Simulation summary

Al(CH3)2F adsorbed on the Al/Ru termination of RuAl(110) by optB88-vdW//rev-vdW-DF2 (remark: the same calculation in rev-vdW-DF2 missed its lab check; some starts fell apart, so it may be short-lived) → adsorption energy E_ads (negative = bound) -1.78 eV, formation energy relative to Al(s), CH4(g), HF(g) and H2(g) -2.11 eV
CH3 adsorbed on Ru(10-15) precovered with 7.4 CH3 per nm², 1.35 nm² cell by optB88-vdW//rev-vdW-DF2 (remark: the same calculation in rev-vdW-DF2 missed its lab check on clean surfaces) → adsorption energy E_ads (negative = bound) -1.67 eV, adsorption energy relative to that on the clean surface (positive = destabilized) 0.89 eV
CoCp(CO)2 adsorbed on chlorinated rutile TiO2(110), with 2.6 terminal Cl and 2.6 bridging Cl per nm², 0.87 intact molecules per nm² by r2SCAN+rVV10 (remark: not checked against measurements; depends on the slab's thickness) → adsorption energy (negative if bound) -1.15 eV
Si2H6* on hfac-precovered Ir(111) (1.9 hfac/nm²), 1.61 nm² cell, hfac: hexafluoroacetylacetonate by RPBE//rev-vdW-DF2 (remark: the same calculation in rev-vdW-DF2 missed its lab check on clean surfaces; an adsorbed state may be short-lived; only a state on top of the layer, and a chemisorbed one may have been missed; it may split as it lands) → adsorption energy E_ads (negative = bound) 0.25 eV
MoO2(acac)2 adsorbed on Mo(110) precovered with 9.1 NH per nm², 1.75 nm² cell, acac: acetylacetonate by optB88-vdW//rev-vdW-DF2 (remark: the same calculation in rev-vdW-DF2 missed its lab check on clean surfaces; the layer rearranges into a higher form than its reference, and a lower one may exist; the layer has a lower arrangement that the search missed) → adsorption energy E_ads (negative = bound) -4.76 eV
MoO2Cl2 on a GaN(0001) slab with 75% as many F as top Ga atoms, 0.95 intact molecules per nm² by rev-vdW-DF2//r2SCAN+rVV10 (remark: not checked against measurements; the slab has an unscreened polarization field; a bond of the surface opens) → adsorption energy (negative if bound) -1.71 eV
CH3CH2I adsorbed on (111)-oriented rhodium after prior adsorption of 1.9 C₅H₅ groups per nm², supercell area of 1.57 nm² by optB88-vdW//rev-vdW-DF2 (remark: the same calculation in rev-vdW-DF2 missed its lab check on clean surfaces) → adsorption energy E_ads (negative = bound) -1.15 eV
WCl5/Ge(100)-(2×1)-H (one H bonded to each dimer atom), 0.78 intact molecules per nm² by r2SCAN+rVV10 (remark: not checked against measurements) → adsorption energy (negative if bound) -0.90 eV